- atomic Cl adsorbed on Ru(0001), with a quarter layer of O in hcp hollows (2×2), coverage 0.99 per nm²: RPBE (remark: not checked against measurements) adsorption energy E_ads (negative = exothermic) -2.88 eV, Ead referenced to 0.5 Cl2 -1.58 eV
- adsorbate-free amorphous InGaZnO4, etch step *ZnBr + HBr(g) → *ZnBr-Br + H (on 1 O) (HBr splitting its H-Br bond; once the site has reacted with 1 HBr), at a site with one Zn that starts bonded to O at 1.95, O at 2.03, O at 2.04 and Br at 2.41 Å, 1.16 nm² cell: transition-state theory on rev-vdW-DF2//r²SCAN+rVV10 (remark: not checked against measurements; a barrierless path may exist; one patch of a glass that a learned potential made) base-10 logarithm of the reaction rate in s⁻¹ per unoccupied site, starting from the gaseous reactant at 1 Torr and 600 °C 3.9
- V4O7 (P-1): RPBE//rev-vdW-DF2 (remark: not checked against measurements; open d shells are described poorly without a U) free energy of formation at 200 °C from solid vanadium and O2 gas at 1 bar, with harmonic phonons -1.869 eV per atom, free energy of formation at 300 °C from solid vanadium and O2 gas at 1 bar, with harmonic phonons -1.809 eV per atom, free energy of formation at 400 °C from solid vanadium and O2 gas at 1 bar, with harmonic phonons -1.749 eV per atom
- α-cristobalite SiO2(101) surface with 4.9 single silanol groups per nm², Y atom (in Cl3H2HfO2Y; bonded to 2 O, and to 4 O of the surface) of the adsorbed product of the step Y-O-H* + HfCl4 → Y-O-HfCl3* + HCl (earlier: YCp3 binds at O-H and loses Cp as CpH, then H2O replaces the grafted group's Cp with OH, releasing CpH (twice)), coverage 0.61 per nm²: r²SCAN on r²SCAN+rVV10 geometries (remark: one OH had gained or lost an atom beforehand, which the equation doesn't show; the product may have lower forms) ground-state Bader charge of Y 2.29 e, final-state Bader charge of Y, including the core-hole charge 2.64 e, increase in the adsorbate's Bader electron population with the core hole (an overestimate of the charge transfer) 0.40
- SiHI2 on tetragonal WSi2(112) with Si termination: rev-vdW-DF2 (remark: some starts fell apart, so it may be short-lived) sum of net atomic Bader charges over the adsorbate -0.18 e, adsorption-induced work function change at a coverage of one adsorbate per 1.24 nm² 0.16 eV, highest-frequency harmonic mode of the adsorbate 2122 cm-1
- an isolated pair of neutral Li and Mo atoms, lowest electronic state found, relative to the separate atoms: scalar-relativistic ωB97M-V (remark: not checked against measurements) interatomic potential energy U(r) at r = 0.35 Å 790.8 eV, interatomic potential energy U(r) at r = 0.4 Å 563.5 eV, interatomic potential energy U(r) at r = 0.45 Å 408.2 eV, interatomic potential energy U(r) at r = 0.5 Å 301.0 eV, interatomic potential energy U(r) at r = 0.6 Å 172.7 eV, interatomic potential energy U(r) at r = 0.7 Å 105.3 eV
- N DB with two Si back bonds near the Si3N4/Al0.25Ga0.75N interfaces on the polar faces, 5.5 Å into the amorphous Si3N4 from interface 1, the metal face, (0001), of Al0.25Ga0.75N against Si3N4, total charge 0, reaction: N• + H2 → N-H + H: HISS (remark: one path at one site in one model; an end point may not be fully relaxed; the path dips below its end; not checked against measurements) final-state energy relative to the isolated neutral dangling bond and gas-phase H2 0.02 eV
- the gas-phase dissociative ionization e⁻ + MoOCl(NH2) → MoO(NH2)⁺ + Cl + 2 e⁻: ωB97M-V//ωB97X-D3(BJ) (remark: not checked against measurements; a ground state's spin is unsure) thermochemical threshold Eth(0 K) 11.99 eV